DFT results

- Mg₄TeSe₃ (Pm3̄m): M06-SX (remark: doubtful: it includes the strain energy of another functional's geometry) energy of mixing from MgSe and MgTe in the Fm-3m structure 48.46 meV/atom
- Mg₂TeSe (P4/mmm): AM05 (remark: doubtful: it includes the strain energy of another functional's geometry) energy of mixing from MgSe and MgTe in the Fm-3m structure 52.31 meV/atom